Crystal & Space group & System & Theory & Result \\
\hline
Ba$_2$InVO$_6$ & #123 & - & PBEsol & atomic volume 13.4 Å3/atom \\
Bi$_2$FeAlO$_6$ & #123 & at 6 GPa & r2SCAN & density of electronic states g(E) within roughly 0.2 eV on either side of the Fermi level 0.253 states/eV per atom; spin polarization near the Fermi level -61.44 % \\